{"formula": "P-6m2 WC(10-10) on Ia-3 Lu2O3(110)", "xc": "r2SCAN+rVV10", "minimum distance across the interface d_min [Å]": 1.41, "interface dipole [eV]": 2.26}
{"formula": "interface between Cu (111) and valentinite-structured Sb₂O₃ (100)", "xc": "r2SCAN+rVV10 with HSE06 band edges", "n-type Schottky barrier [eV]": 1.20}
{"formula": "Co₂FeAl (111) (Fm3̄m)/LaNbO₄ (221̄) (C2/c) junction", "xc": "r2SCAN+rVV10", "remark": "this method failed a lab check: work of separation", "ideal work of separation (W_sep) [J/m^2]": 1.98}
{"formula": "interface between Bi (0001) and rock salt-structured VC (110)", "xc": "r2SCAN+rVV10", "interfacial spacing d [Å]": 2.32}